According to RPBE//rev-vdW-DF2, Cp adsorbed on Si-terminated NiSi2(111) precovered with 7.8 O per nm² (lateral cell area: 1.15 nm²) (remark: the same calculation in rev-vdW-DF2 missed its lab check on clean surfaces; the layer has a lower arrangement that the search missed; the search may have missed a lower arrangement of the layer; may include a further rebuilding of the surface) has a formation energy w.r.t. CH4(g) + H2(g) of 6.89 eV and an adsorption energy penalty vs. the clean surface (positive = weaker binding) of 0.37 eV.

At the DFT-HSE06 level, substitutional Ga on the Si site near the a-SiO2/a-InGaZnO4 interface, model 2 (5.7 Å into the amorphous SiO2 from interface 1, at a site bonded to 4 O, Fermi level at the VBM of amorphous InGaZnO4, against α-Ga and Si) (remark: one site in one model; a hybrid's energy for a metal is a doubtful reference; not checked against measurements) shows a formation energy for a defect charge of 0 of 5.91 eV and a formation energy for a defect charge of -1 of 6.22 eV.

At the rev-vdW-DF2 level, CH2 adsorbed on Si-terminated TaSi2(10-12) precovered with 7.9 CH3 per nm² (1.53 nm² cell) (remark: this method missed its lab check on clean surfaces; the surface itself rearranges; an adsorbed state may be short-lived; the layer has a lower arrangement that the search missed) shows a formation energy w.r.t. CH4(g) + H2(g) of 0.73 eV and an adsorption energy penalty vs. the clean surface (positive = weaker binding) of 0.20 eV.

At the RPBE//rev-vdW-DF2 level, CHC adsorbed on Rh(211) with an O precoverage of 19.7 nm⁻² (lateral cell area: 1.07 nm²) (remark: the same calculation in rev-vdW-DF2 missed its lab check on clean surfaces; the surface itself rearranges; the layer rearranges into a higher form than its reference, and a lower one may exist; an adsorbed state may be short-lived; may include a further rebuilding of the surface) shows a formation energy w.r.t. CH4(g) + H2(g) of 4.54 eV and an adsorption energy penalty vs. the clean surface (positive = weaker binding) of 2.26 eV.

According to r2SCAN+rVV10//rev-vdW-DF2, Mo((CH3)3CN)2 adsorbed on a (110)-oriented, silicon-terminated Mo5Si3 substrate (remark: the same calculation in rev-vdW-DF2 missed its lab check) has a formation energy referenced to solid Mo and gas-phase CH4, NH3 and H2 of 5.02 eV.

According to RPBE//rev-vdW-DF2, CH2N at Al-terminated ZrAl3(110) (D0₂₃ phase) (remark: the same calculation in rev-vdW-DF2 missed its lab check) has a formation energy taking CH4(g), NH3(g) and H2(g) as reference states of 1.20 eV.

According to optB88-vdW//rev-vdW-DF2, Cu(CH3C(O)CHC(CH2)O) adsorbed on Al/Cu-terminated η2-CuAl(001) (axes b < c < a) (remark: the same calculation in rev-vdW-DF2 missed its lab check) has a formation energy referenced to solid Cu and gas-phase CH4, H2O and H2 of 3.02 eV.

According to r2SCAN+rVV10//rev-vdW-DF2, CH2C(O)CHC adsorbed on Al-terminated Ni2Al3(10-11) (remark: the same calculation in rev-vdW-DF2 missed its lab check) has a formation energy taking CH4(g), H2O(g) and H2(g) as reference states of 2.99 eV.